LaIrIn2Bi (P4/mmm)
functional: r2SCAN+rVV10
real part of the relative permittivity at 633 nm: 14
ε<sub>2</sub> at 633 nm: 22

monoclinic strontium silver uranium selenide Sr2Ag2USe5 (C2/m)
functional: r2SCAN+rVV10
absolute local spin moment on U including SOC: 1.91 Bohr magnetons

Ba2Ag4SnBi3 (P-4m2)
functional: r2SCAN+rVV10
imaginary dielectric function ε<sub>2</sub> (interband only) at 3 eV: 14
imaginary dielectric function ε<sub>2</sub> (interband only) at 5 eV: 6.1

CsCoC<sub>4</sub>O<sub>4</sub> (I-4, #82)
functional: r²SCAN
energy above hull (E<sub>hull</sub>): 239 meV atom⁻¹
cohesive energy per atom: 5.63 eV atom⁻¹
density: 2.72 g/cm^3

Sr<sub>8</sub>As<sub>5</sub>I (I-4, #82)
functional: r2SCAN+rVV10
VB1–VB2 splitting: 0.00 eV

Ba3Cu2Ga9 (Immm)
functional: r²SCAN
electronic density of states at the Fermi level N(E<sub>F</sub>): 0.34 per eV per atom

MgCl2·12H2O (P21/c)
functional: r2SCAN+rVV10
energy above hull (E<sub>hull</sub>): 5 meV atom⁻¹
cohesive energy per atom: 3.61 eV atom⁻¹
density: 1.30 g/cm^3
experiment: density 1240 kg/m³ (monoclinic)

CaLaO<sub>2</sub>I (P2<sub>1</sub>/m, #11)
functional: r2SCAN+rVV10
average electron effective mass: 1.10 m₀

LaRu<sub>2</sub>GaC (Cmcm, #63)
functional: r²SCAN
remark: metallic, and in good metals electrons carry most of the heat
ratio of bulk modulus to shear modulus: 2.73
speed of longitudinal sound waves: 5.15 km s⁻¹
shear wave velocity: 2.55 km s⁻¹
mean sound velocity v<sub>m</sub>: 2.87 km s⁻¹
characteristic Debye temperature Θ: 334 K
amorphous limit of the lattice thermal conductivity: 0.87 W/m·K

Ca<sub>6</sub>Ir<sub>2</sub>Ag (Immm, #71)
functional: r²SCAN
heat of formation: -0.31 eV atom⁻¹

AlBS3 (Cmc21)
functional: r2SCAN+rVV10
K<sub>0</sub>: 51 GPa

Ti<sub>5</sub>Si<sub>2</sub>Sb<sub>2</sub> (Cmce, #64)
functional: r²SCAN
remark: metallic, and in good metals electrons carry most of the heat
ratio of bulk modulus to shear modulus: 2.31
speed of longitudinal sound waves: 5.82 km s⁻¹
shear wave velocity: 3.05 km s⁻¹
mean sound velocity v<sub>m</sub>: 3.41 km s⁻¹
characteristic Debye temperature Θ: 391 K
amorphous limit of the lattice thermal conductivity: 0.98 W/m·K

C<sub>12</sub>H<sub>20</sub>N<sub>4</sub>O<sub>12</sub>P<sub>4</sub> (P-1, #2)
functional: r2SCAN+rVV10
C<sub>44</sub>: 13.8 GPa
C<sub>55</sub>: 12.8 GPa
C<sub>66</sub>: 7.8 GPa
C<sub>14</sub>: -8.6 GPa
C<sub>15</sub>: 4.5 GPa
C<sub>16</sub>: 3.3 GPa

niobium diboride (I4<sub>1</sub>/amd, #141)
functional: r²SCAN
V/N: 9.2 Å³ per atom

ReTc<sub>2</sub>Se<sub>4</sub> (P1, #1)
functional: r²SCAN
average QTAIM atomic volume of Re: 14.6 Å3
average QTAIM atomic volume of Tc: 13.8 Å3
average QTAIM atomic volume of Se: 26.7 Å3

LaAl<sub>3</sub>Br<sub>12</sub> (P3<sub>1</sub>21, #152)
functional: r2SCAN+rVV10 shifted to the HSE06 gap
static refractive index n(0): 1.72
high-frequency relative permittivity: 2.95
real part of the complex refractive index at 589 nm: 1.74
birefringence in the long-wavelength limit: 0.002
Δn at 589 nm: 0.003
Abbe value: 39